Simulation summary

formula & space group & system & theory & calculated band gap [eV] \\
\hline
GaFeKH6 & C2 & - & DFT-HSE06 & 3.5 \\
Al2BaTe4 & P4/nbm & - & DFT-HSE06 & 2.3 \\
ScAgSe2 & P212121 & (100) surface, 9.9 Å film & DFT-PBEsol & 0.8 \\
LiRbCl2(100) surface & Cmcm & 4.1 Å thick layer & HSEsol & 6.0 \\
IrPt2S6 & C2/m & - & DFT (LDA) & 0.0 \\
MgZn2SSe2 & P3m1 & (11-20) surface, 8.0 Å film & HSEsol & 3.2 \\
FeGa2Al6 & - & (10-10) film, about 12 Å thick (on the ordered crystal's own axes) & PBEsol+DMFT & 0.0 \\
LaBaNO(100) surface & Pca21 & 7.4 Å thick layer & HISS & 1.7 \\